Computed values

At the PET-MAD-S 1.6 (machine-learned potential) level, TaTi4C5 in R-3m (-1.5% biaxial strain in the (0001) plane) shows an average volume per atom of 10.2 Å3/atom.